Simulation summary

Q: What does r2SCAN give for Cu(O<sub>2</sub>)(SeO<sub>3</sub>) (space group P2<sub>1</sub>2<sub>1</sub>2<sub>1</sub>)?
A: The magnetic moment is 0.00 μB/atom.

Q: What does r2SCAN give for BaAu<sub>2</sub>GaGe (space group P4/nmm)?
A: The bandwidth of hyperbolic dispersion is 0.00 eV and the average interband contribution to Im(ε) in the 800–2500 nm range is 39.

Task: estimate the r2SCAN result for SrPtN (space group P4<sub>2</sub>/mmc).
Answer: ε<sub>2</sub>^inter(3 eV) 3.5 and ε<sub>2</sub>^inter(5 eV) 3.8

Task: estimate the r2SCAN+rVV10 shifted to the HSE06 gap result for C<sub>22</sub>H<sub>28</sub>Cd<sub>2</sub>Cl<sub>2</sub>N<sub>4</sub>O<sub>6</sub> (space group P-1).
Answer: real part of the refractive index at 589 nm with the electric field 26° off the a axis 1.54, principal refractive index at 589 nm (axis inclined 45° to c) 1.76 and refractive index n at 23° from [010] (λ = 589 nm) 1.85